DFT results

[DFT (r2SCAN)] Co2Ru3Mn (Amm2, orthorhombic): formation energy per atom = 0.24 eV/atom
[DFT (r2SCAN)] Al3InN2As2 (R3m, rhombohedral): formation energy per atom = -0.52 eV/atom